Q: What does r²SCAN give for N-doped diamond (Fd-3m) with [N] = 1.4×10²¹ cm⁻³ (0.781 at.% on C sites) (regular array of uncharged dopant atoms, r2SCAN-optimized cell of the undoped host, site point group 3m, spin-orbit effects omitted) (remark: not checked against measurements)?
A: The fraction of the conduction band edge state on nitrogen is 3.8 % and the minority-spin CBM minus majority-spin CBM is -0.165 eV.

Q: What does LAK on r2SCAN geometries give for P-4m2 Si3Ge doped with 1.5×10²¹ cm⁻³ N (12.5% of the Ge sites) (ordered alloy, periodic array of neutral dopants, at the undoped r2SCAN lattice, site symmetry m, no spin-orbit coupling) (remark: not checked against measurements; another form is close in energy, and other methods may prefer it)?
A: The fraction of the conduction band edge state on nitrogen is 6.3 % and the minority-spin CBM minus majority-spin CBM is -0.388 eV.

Task: estimate the r²SCAN result for Si3Ge (P-4m2) with N on 2.08% of the Si sites (7.5×10²⁰ cm⁻³) (ordered alloy, periodic array of neutral dopants, site beside 4 Si, at the undoped r2SCAN lattice, site symmetry m, no spin-orbit coupling) (remark: not checked against measurements).
Answer: fraction of the conduction band edge state on nitrogen 0.0 % and minority-spin CBM minus majority-spin CBM 0.011 eV

Q: What does r²SCAN give for Si (Fd-3m) with N on 3.12% of the Si sites (1.5×10²¹ cm⁻³) (periodic array of neutral dopants, at the undoped r2SCAN lattice, site symmetry 3m, no spin-orbit coupling) (remark: not checked against measurements; another form is close in energy, and other methods may prefer it)?
A: The fraction of the conduction band edge state on nitrogen is 6.2 % and the minority-spin CBM minus majority-spin CBM is -0.301 eV.

Q: What does TASK on r2SCAN geometries give for SiGe (F-43m) with N on 0.926% of the Si sites (2.2×10²⁰ cm⁻³) (ordered alloy, periodic array of neutral dopants, at the undoped r2SCAN lattice, no spin-orbit coupling) (remark: not checked against measurements)?
A: The fraction of the conduction band edge state on nitrogen is 1.1 % and the minority-spin CBM minus majority-spin CBM is 0.014 eV.

Q: What does r²SCAN give for Si3Ge:N (P-4m2, [N] = 7.5×10²⁰ cm⁻³, 6.25% of Ge sites) (ordered alloy, periodic array of neutral dopants, at the undoped r2SCAN lattice, site symmetry m, no spin-orbit coupling) (remark: not checked against measurements; another form is close in energy, and other methods may prefer it)?
A: The fraction of the conduction band edge state on nitrogen is 2.6 % and the minority-spin CBM minus majority-spin CBM is -0.195 eV.

Q: What does LAK on r2SCAN geometries give for diamond (Fd-3m) with N on 1.56% of the C sites (2.8×10²¹ cm⁻³) (periodic array of neutral dopants, at the undoped r2SCAN lattice, site symmetry 3m, no spin-orbit coupling) (remark: not checked against measurements)?
A: The fraction of the conduction band edge state on nitrogen is 5.2 % and the minority-spin CBM minus majority-spin CBM is -0.259 eV.

Task: estimate the r²SCAN result for N-doped Si (Fd-3m, 9.2×10²⁰ cm⁻³, 1.85 at.% substitutional N) (regular array of uncharged dopant atoms, r2SCAN-optimized cell of the undoped host, site point group 3m, spin-orbit effects omitted) (remark: not checked against measurements; another form is close in energy, and other methods may prefer it).
Answer: fraction of the conduction band edge state on nitrogen 2.0 % and minority-spin CBM minus majority-spin CBM 0.087 eV